First-principles data

At the PBEsol level, antiperovskite Co$_3$InN shows a density of states within about 0.4 eV of the Fermi level of 0.785 states/eV per atom, a spin polarisation near the Fermi level of -36.23 % and a largest spin moment on one atom of 0.852 μB.
At the LAK level, IrSnSe4 [P-1] shows a density of states within about 0.4 eV of the Fermi level of 0.582 states/eV per atom.